DFT results

[r2SCAN] CsBr3 (R-3m), (11-20) surface, 9.6 Å film: calculated band gap = 2.04 eV
[HISS] monoclinic lanthanum dititanate (La2Ti2O7) (C2/m), (110) facet, slab thickness = 5.8 Å (remark: doubtful: it includes the strain energy of another functional's geometry): surface energy = 0.90 J/m²
[MS1] monoclinic In6AlP3As4 (Cm): density of states within about 0.4 eV of the Fermi level = 0.405 states/eV per atom
[r2SCAN] YCuS2 (Pnma), (100) surface, 13.3 Å film: surface energy = 0.62 J/m²
[HSE06] SmCo2Ge2 (I4/mmm): net magnetic moment = 1.17 μB per atom
[HSE06] FePt2Ni8, slab cut parallel to the (100) plane, ~12 Å thick, indexed on the ordered crystal's axes: density of states within about 0.2 eV of the Fermi level = 0.234 states/eV per atom, spin polarisation near the Fermi level = 1.70 %, largest spin moment on one atom = 3.426 μB
[r2SCAN] rhombohedral Zr3CN (R3m), neutral point defect V(C), 35-atom supercell: mean outward shift of the defect site's first shell of neighbours = 0.077 Å, largest shift of a host atom = 0.088 Å
[SOGGA] Ra2MgF6 (I4/mmm), (100) surface, 4.1 Å film (remark: doubtful: it includes the strain energy of another functional's geometry): surface energy = 0.38 J/m²
[TASK] Al2Se3 (Imm2), (110) surface, 14.5 Å film: ionization potential = 6.70 eV
[r2SCAN] tetragonal MoRu3Si2 (P4/mmm), point defect Mn(Ru) (13-fold site), 1 in every 12 substituted: substitution energy = 1.09 eV
[r2SCAN+SOC] monoclinic Mg2La3Ga9 (C2/m): density of states within about 0.4 eV of the Fermi level = 0.344 states/eV per atom
[HSE06] (11-20) rhombohedral Ti3MoC4 surface (R-3m), slab thickness = 4.6 Å: density of states within about 0.2 eV of the Fermi level = 0.288 states/eV per atom